First-principles data

With r²SCAN+D3(BJ), we obtain for Ag2AsMg2P (P4mm) (3 + 3 superlattice) a volume of 17.9 Å³/atom. Calculations on V3Al (Pm-3n) with r²SCAN-L (remark: doubtful: it includes the strain energy of another functional's geometry) yield a formation energy of -0.16 eV/atom. Calculations on KAlO2 (P63/mmc) with HSEsol yield a computed band gap of 6.19 eV. Calculations on Nb2Si4TiZr (Pm) with SevenNet-0 (machine-learned potential) yield a bulk modulus of 147 GPa. Calculations on CoFeGeSiY (P-4m2) (1 + 1 superlattice) with LAK yield a computed band gap of 0.00 eV. With r²SCAN+D3(BJ), we obtain for 4H-tin disulfide a volume of 23.0 Å³/atom. With TASK, we obtain for a 2D sheet of NiO2 (nickel dioxide) (two layers, parallel, O over a deeper O) a computed smallest direct gap of 1.847 eV. With LDA, we obtain for Ag2Bi2S3Se3Sr2 (P-1) (2 + 2 superlattice) an electron effective mass of 0.26 m_e. Calculations on B2 CoFe (Pm-3m) with LDA (remark: doubtful: it includes the strain energy of another functional's geometry) yield a formation energy of 0.03 eV/atom. Calculations on InNb6Tl (Pm-3) (1 + 1 superlattice) with r²SCAN yield a formation energy of 0.04 eV/atom. With r²SCAN, we obtain for Hf2Si4TaW4Zr (Amm2) (1 + 1 superlattice) a computed band gap of 0.00 eV. With PBEsol, we obtain for zircon gadolinium vanadate a largest spin moment on one atom of 6.876 μB.